DFT results

Q: What does r2SCAN+rVV10 give for calcium magnesium telluride (CaMgTe₂) (R3̄m, rhombohedral)?
A: The formation enthalpy is -1.44 eV atom⁻¹.

Task: estimate the r2SCAN+rVV10 result for Tl₄(I₂)(IO₃)₂I₂ (P1̄, triclinic).
Answer: formation enthalpy -0.53 eV atom⁻¹

Q: What does r²SCAN give for lanthanum copper zinc antimonide (LaCuZnSb₂) (P3m1, trigonal)?
A: The formation enthalpy is -0.61 eV atom⁻¹.

Task: estimate the r²SCAN result for ThZrF8 (P-4).
Answer: formation enthalpy -4.22 eV atom⁻¹

Q: What does GGA-PBE give for K2ICl3 (R-3m)?
A: The formation enthalpy is -1.40 eV atom⁻¹.

Task: estimate the r²SCAN result for LiMg3In2 (P4/mmm).
Answer: formation enthalpy -0.15 eV atom⁻¹

Q: What does r²SCAN give for hafnium zirconium nitride (Hf₃ZrN₄) (Pm3̄m, cubic)?
A: The formation enthalpy is -1.89 eV atom⁻¹.

Task: estimate the r²SCAN result for silver scandium oxide (Ag₂ScO₂) (P3̄m1, trigonal).
Answer: formation enthalpy -1.93 eV atom⁻¹

Q: What does r2SCAN+rVV10 give for KGaBr₄ (potassium tetrabromogallate) (Ama2, orthorhombic)?
A: The formation enthalpy is -1.34 eV atom⁻¹.

Q: What does r²SCAN give for thallium silver hafnium telluride (TlAgHfTe₃) (P2₁/m, monoclinic)?
A: The formation enthalpy is -0.64 eV atom⁻¹.

Task: estimate the r2SCAN+rVV10 result for BaIr₂ intermetallic (Fd3̄m, cubic).
Answer: formation enthalpy -0.11 eV atom⁻¹

Task: estimate the r2SCAN+rVV10 result for InSeCl (indium selenide chloride) (P3m1, trigonal).
Answer: formation enthalpy -0.97 eV atom⁻¹

Q: What does HSE06+D3 give for ZnIn₂Se₄ (zinc indium selenide) (P2₁/m, monoclinic)?
A: The formation enthalpy is -0.69 eV atom⁻¹.

Q: What does r²SCAN give for Ca₂Mg₇Hg₂ intermetallic (Ibam, orthorhombic)?
A: The formation enthalpy is -0.18 eV atom⁻¹.

Task: estimate the r2SCAN+rVV10 result for Rb4HfS4 (I-42m).
Answer: formation enthalpy -1.47 eV atom⁻¹

Q: What does r2SCAN+rVV10 give for potassium barium gold antimonide (KBaAu₂Sb₂) (P3̄m1, trigonal)?
A: The formation enthalpy is -0.75 eV atom⁻¹.